Calculated properties

compound  space group  theory  result  measured
orthorhombic CaVO3  Pnma  PBEsol  ρ 4.42 g/cm3; energy above the convex hull of competing phases -52 meV/atom; DOS(E<sub>F</sub>) 0.36 per eV per atom  density = 4.291 g/cm³ (perovskite type, X-ray cell volume)
Sc<sub>3</sub>As<sub>2</sub>Se(010) slab  Immm  r2SCAN+rVV10  E<sub>surf</sub> 0.84 J/m²  -
La<sub>2</sub>SnTe(10-14) slab  R-3m  r2SCAN+rVV10  E<sub>surf</sub> 0.68 J/m²  -
Ti<sub>2</sub>ZnN MAX phase(10-10) slab  -  r2SCAN+rVV10  E<sub>surf</sub> 2.01 J/m²  -
Mo<sub>2</sub>O<sub>3</sub>  R-3c  r2SCAN  ρ 7.62 g/cm3; energy above the convex hull of competing phases 27 meV/atom; atomisation energy per atom 5.81 eV per atom; DOS(E<sub>F</sub>) 0.13 per eV per atom  -
Fe<sub>3</sub>GaAl<sub>2</sub>  P6<sub>3</sub>/mmc  r2SCAN  bulk modulus B 115 GPa  -
LiSr<sub>2</sub>O<sub>2</sub>Cl  R-3m  r2SCAN+U ΔSCF, scaled to measurement  predicted lowest Ce³⁺ 4f → 5d excitation energy 2.88 eV  -
tetragonal MoB(110) slab  -  r2SCAN  E<sub>surf</sub> 2.80 J/m²  -